PBEsol run on Ge3N4 (I-43d), at 4 GPa finished: unit cell dimension a = 6.761 Å, D_calc = 5.886 g/cc, average distance from each atom to its closest neighbor = 1.838 Å, shortest Ge–X distance (X in the first shell) = 1.838 Å, longest Ge bond length in the first coordination shell = 1.838 Å, volumetric strain = -2.026 %; vs observed: Ge3N4 (phase not stated) at ambient pressure: density 5.25 g/cm³ (300 K)
PBE run on Ru₃Ni₃P₄ (Pmm2), -1.6% uniaxial strain along [001] finished: unit cell dimension a = 3.346 Å, b-axis lattice constant = 6.631 Å, c = 5.865 Å, D_calc = 7.697 g/cc, average distance from each atom to its closest neighbor = 2.248 Å, shortest P–X distance (X in the first shell) = 2.189 Å
PBEsol run on MnFe₂Ni₉ (P4/mmm), -1% biaxial strain in the (001) plane finished: unit cell dimension a = 3.461 Å, c = 10.61 Å, D_calc = 9.083 g/cc, average distance from each atom to its closest neighbor = 2.447 Å, shortest Mn–X distance (X in the first shell) = 2.447 Å, longest Mn bond length in the first coordination shell = 2.497 Å
r2SCAN run on calcium nitride fluoride (P3̄m1) finished: unit cell dimension a = 3.451 Å, c = 6.084 Å, D_calc = 2.994 g/cc, average distance from each atom to its closest neighbor = 2.445 Å
PBE run on ordered In₀.₇₅Ga₀.₂₅N (P3m1) finished: unit cell dimension a = 3.486 Å, c = 11.35 Å, D_calc = 6.537 g/cc, average distance from each atom to its closest neighbor = 2.095 Å
PBE run on Ag2Se (I4/mmm), +1% biaxial strain in the (001) plane finished: unit cell dimension a = 4.605 Å, c = 6.312 Å, D_calc = 7.311 g/cc, average distance from each atom to its closest neighbor = 2.791 Å, shortest Ag–X distance (X in the first shell) = 2.791 Å, longest Ag bond length in the first coordination shell = 2.791 Å; vs observed: unstrained Ag2Se (P212121): density 8.216 g/cm³ (288 K)
PBE run on Zn4SeTe3 (R3m), -1.5% uniaxial strain along [0001] finished: unit cell dimension a = 4.314 Å, c = 41.40 Å, D_calc = 5.400 g/cc, average distance from each atom to its closest neighbor = 2.595 Å, shortest Zn–X distance (X in the first shell) = 2.472 Å, longest Zn bond length in the first coordination shell = 2.657 Å
PBE run on NaZnHCl₂ (Pmmm), at 15 GPa finished: unit cell dimension a = 3.219 Å, b-axis lattice constant = 3.276 Å, c = 6.641 Å, D_calc = 3.800 g/cc, average distance from each atom to its closest neighbor = 2.171 Å, shortest Zn–X distance (X in the first shell) = 1.609 Å